DFT results

Compound & Space group & Case & Method & Result \\
\hline
Hf$_2$AgCu & P4/mmm & - & DFT (r2SCAN) & ρ$_{0λ}$ within the basal plane 6.037 10⁻¹⁶ Ω m²; c-axis resistivity scaling figure of merit (ρ$_{0λ}$) 11.42 10⁻¹⁶ Ω m² \\
Zr$_2$VIn & P4/mmm & - & DFT (r2SCAN) & ρ$_{0λ}$ within the basal plane 9.466 10⁻¹⁶ Ω m²; c-axis resistivity scaling figure of merit (ρ$_{0λ}$) 39.09 10⁻¹⁶ Ω m² \\
tetragonal cesium superoxide & - & - & DFT (r2SCAN) & ρ$_{0λ}$ within the basal plane 23.64 10⁻¹⁶ Ω m²; c-axis resistivity scaling figure of merit (ρ$_{0λ}$) 8.165 10⁻¹⁶ Ω m² \\
NbNi$_2$Al & P4/mmm & on the lattice of NbPd2Al & r2SCAN+rVV10 & ρ$_{0λ}$ within the basal plane 7.080 10⁻¹⁶ Ω m²; c-axis resistivity scaling figure of merit (ρ$_{0λ}$) 12.22 10⁻¹⁶ Ω m² \\
YScHf & I4mm & - & DFT (r2SCAN) & ρ$_{0λ}$ within the basal plane 10.66 10⁻¹⁶ Ω m²; c-axis resistivity scaling figure of merit (ρ$_{0λ}$) 27.89 10⁻¹⁶ Ω m² \\
ZrPtSi2 & R-3m & - & AM05 & ρ$_{0λ}$ within the basal plane 25.44 10⁻¹⁶ Ω m²; c-axis resistivity scaling figure of merit (ρ$_{0λ}$) 20.69 10⁻¹⁶ Ω m² \\
Hf$_2$Sn & I4/mmm & on the lattice of Ti2Sn & DFT (r2SCAN) & ρ$_{0λ}$ within the basal plane 34.24 10⁻¹⁶ Ω m²; c-axis resistivity scaling figure of merit (ρ$_{0λ}$) 18.39 10⁻¹⁶ Ω m² \\
BaAu$_2$Sn & R$\bar{3}$m & - & DFT (PBEsol) & ρ$_{0λ}$ within the basal plane 11.72 10⁻¹⁶ Ω m²; c-axis resistivity scaling figure of merit (ρ$_{0λ}$) 92.22 10⁻¹⁶ Ω m²; Poisson's ratio (Voigt–Reuss–Hill average) 0.339; longitudinal wave velocity of the polycrystalline aggregate 2.776 km s⁻¹; speed of sound (shear waves, polycrystal) 1.372 km s⁻¹; Θ$_D$ (elastic) 152.9 K \\
Sc$_2$SbSe & R3m & on the lattice of Sc2SbTe & DFT (PBEsol) & ρ$_{0λ}$ within the basal plane 15.71 10⁻¹⁶ Ω m²; c-axis resistivity scaling figure of merit (ρ$_{0λ}$) 40.86 10⁻¹⁶ Ω m² \\
Hf$_2$RuCu & P4/mmm & - & DFT (r2SCAN) & ρ$_{0λ}$ within the basal plane 11.33 10⁻¹⁶ Ω m²; c-axis resistivity scaling figure of merit (ρ$_{0λ}$) 11.96 10⁻¹⁶ Ω m² \\
RuCuAl$_4$ & R$\bar{3}$m & - & DFT (PBEsol) & ρ$_{0λ}$ within the basal plane 9.672 10⁻¹⁶ Ω m²; c-axis resistivity scaling figure of merit (ρ$_{0λ}$) 21.79 10⁻¹⁶ Ω m²; Poisson's ratio (Voigt–Reuss–Hill average) 0.314; longitudinal wave velocity of the polycrystalline aggregate 6.116 km s⁻¹; speed of sound (shear waves, polycrystal) 3.185 km s⁻¹; Θ$_D$ (elastic) 419.4 K \\
VP (vanadium phosphide) & P$\bar{6}$m2 & - & DFT (PBEsol) & ρ$_{0λ}$ within the basal plane 38.25 10⁻¹⁶ Ω m²; c-axis resistivity scaling figure of merit (ρ$_{0λ}$) 19.22 10⁻¹⁶ Ω m²; energy relative to the NiAs-type phase 13.59 meV/atom \\